Compound	Symmetry	System	Method	Remark	Result
Nb3Mo9S6As2Se16	P31m	short dopant–dopant distance	r2SCAN+D3(BJ)	-	lattice constant a 5.731 Å; unit-cell parameter c 25.33 Å; d_min(As–As) 3.309 Å
In6PAs2Sb3	P1	Pb_In center (site 5 of 6), sublattice concentration 1/12	r2SCAN meta-GGA	-	lattice constant a 4.473 Å; b 7.794 Å; unit-cell parameter c 11.83 Å; ⟨d⟩ from the doped site to its 4 NNs 2.855 Å; lattice volume change on a per-atom basis 1.616 %
ilmenite CdSnO3	R-3	Ru substituting for Sn, 1 in 8	r2SCAN meta-GGA	-	lattice constant a 5.477 Å; unit-cell parameter c 15.04 Å; ⟨d⟩ from the doped site to its 6 NNs 2.017 Å; lattice volume change on a per-atom basis -0.647 %
MgTiCu4In2	P4/mmm	vanadium at the Ti position, sublattice concentration 1/4	r2SCAN meta-GGA	-	lattice constant a 4.401 Å; unit-cell parameter c 6.263 Å; ⟨d⟩ from the doped site to its 8 NNs 2.616 Å; lattice volume change on a per-atom basis -0.618 %
In3GaAl2Sb6	Pmm2	P_Sb center (site 3 of 4), sublattice concentration 1/24	r2SCAN meta-GGA	-	lattice constant a 4.469 Å; b 13.41 Å; unit-cell parameter c 6.333 Å; ⟨d⟩ from the doped site to its 4 NNs 2.527 Å; lattice volume change on a per-atom basis -1.394 %
CrPt4	I4/m	-	r2SCAN meta-GGA	-	lattice constant a 6.181 Å; unit-cell parameter c 3.931 Å; density 18.41 g/cm3; average nearest-neighbor distance 2.757 Å; average distance from Pt to its 12 nearest neighbors 2.770 Å
InHS	P-1	Sb_S center, sublattice concentration 1/8	r2SCAN+D3(BJ)	-	lattice constant a 3.979 Å; b 3.981 Å; unit-cell parameter c 10.10 Å; ⟨d⟩ from the doped site to its 3 NNs 2.740 Å; lattice volume change on a per-atom basis 3.341 %
Ti6PtAu	Pm-3	Pd_Au center, sublattice concentration 1/4	r2SCAN meta-GGA	-	lattice constant a 5.048 Å; ⟨d⟩ from the doped site to its 12 NNs 2.816 Å; lattice volume change on a per-atom basis -0.308 %
Sc2InS	R-3m	-	r2SCAN meta-GGA	-	lattice constant a 3.573 Å; unit-cell parameter c 22.66 Å
Ga2SnTe	I-42d	Cd_Ga center, 6.25% Cd doping	r2SCAN meta-GGA	-	lattice constant a 6.201 Å; unit-cell parameter c 12.58 Å; ⟨d⟩ from the doped site to its 4 NNs 2.805 Å; lattice volume change on a per-atom basis 0.912 %
Sb2InS4Cl	P-1	-	DFT (PBEsol)	-	lattice constant a 3.833 Å; unit-cell parameter c 8.196 Å; average distance from S to its 3 nearest neighbors 2.617 Å
HfZr2Ti4N7	R3m	B_N center (site 7 of 7), 4.76% B doping	r2SCAN meta-GGA	-	lattice constant a 3.118 Å; unit-cell parameter c 53.08 Å; ⟨d⟩ from the doped site to its 6 NNs 2.201 Å; lattice volume change on a per-atom basis 0.862 %
MgC2 (magnesium acetylide)	P42/mnm	Ag_Mg center, sublattice concentration 1/16	r2SCAN meta-GGA	-	lattice constant a 3.936 Å; unit-cell parameter c 4.949 Å; ⟨d⟩ from the doped site to its 2 NNs 2.102 Å; lattice volume change on a per-atom basis 0.257 %
Co2AgAl	P-6m2	Mg substituting for Ag, 1 in 9	DFT (PBEsol)	-	lattice constant a 2.668 Å; unit-cell parameter c 8.196 Å; ⟨d⟩ from the doped site to its 12 NNs 2.692 Å; lattice volume change on a per-atom basis -0.358 %
PbTe3	P4/nmm	P_Te center (next to 6 Te), sublattice concentration 1/24	r2SCAN meta-GGA	doubtful: the k-mesh, or the interpolation on it, may be too coarse	lattice constant a 4.574 Å; unit-cell parameter c 12.79 Å; ⟨d⟩ from the doped site to its 6 NNs 3.017 Å
Zr10AlSnSb4	C2	-	r2SCAN meta-GGA	-	lattice constant a 12.51 Å; b 11.19 Å; unit-cell parameter c 5.603 Å
SrMgPdSi2	I-4m2	Pt_Pd center, sublattice concentration 1/5	r2SCAN meta-GGA	-	lattice constant a 4.268 Å; unit-cell parameter c 10.81 Å; ⟨d⟩ from the doped site to its 4 NNs 2.567 Å; lattice volume change on a per-atom basis -0.418 %
Ga3PSb2	Pmm2	-	r2SCAN meta-GGA	-	lattice constant a 4.176 Å; b 12.54 Å; unit-cell parameter c 5.890 Å
Bi3PS3	P21/m	As_S center (site 2 of 3), sublattice concentration 1/12	r2SCAN meta-GGA	-	lattice constant a 8.197 Å; b 4.062 Å; unit-cell parameter c 11.66 Å; ⟨d⟩ from the doped site to its 3 NNs 2.798 Å; lattice volume change on a per-atom basis -0.381 %
Au5Zn2Ga2	-	(001)-cut slab, approximately 10 Å thick, indexed in the unit cell of the ordered structure	DFT (PBEsol)	-	lattice constant a 4.049 Å; b 14.39 Å; average nearest-neighbor distance 2.567 Å; thickness d from the bottommost to the topmost atom 8.418 Å
AuGa2Se4	P-42m	-	r2SCAN meta-GGA	-	lattice constant a 5.336 Å; unit-cell parameter c 6.157 Å
Ge7Si9	Cm	Al substituting for Si (site 9 of 9), 1 in 27	r2SCAN meta-GGA	-	lattice constant a 12.98 Å; b 3.927 Å; unit-cell parameter c 13.58 Å; ⟨d⟩ from the doped site to its 4 NNs 2.444 Å; lattice volume change on a per-atom basis 0.507 %
Hf3VS8	P2/m	-	r2SCAN+D3(BJ)	-	lattice constant a 6.151 Å; b 3.558 Å; unit-cell parameter c 11.62 Å
L12 PdCu3	Pm-3m	Sn_Pd center, sublattice concentration 1/8	r2SCAN meta-GGA	-	lattice constant a 3.689 Å; ⟨d⟩ from the doped site to its 12 NNs 2.654 Å; lattice volume change on a per-atom basis 1.357 %